First-principles data

HSE06 hybrid DFT gives N replacing O near the interface of an amorphous Al<sub>2</sub>O<sub>3</sub> layer on amorphous InGaZn<sub>4</sub>O<sub>7</sub> (interface 1, depth 2.3 Å into a-Al<sub>2</sub>O<sub>3</sub>, 4 aluminum neighbors) (remark: one site in one model; this method missed its lab check) an E<sub>t</sub> − E<sub>v</sub> (0/-1), a-InGaZn<sub>4</sub>O<sub>7</sub> of 1.90 eV, a thermodynamic transition level (0/-1), energy below the conduction band minimum of amorphous InGaZn<sub>4</sub>O<sub>7</sub> of 0.58 eV, an E<sub>t</sub> − E<sub>v</sub> (0/-1), a-Al<sub>2</sub>O<sub>3</sub> of 1.87 eV and a thermodynamic transition level (0/-1), energy below the conduction band minimum of amorphous Al<sub>2</sub>O<sub>3</sub> of 3.56 eV.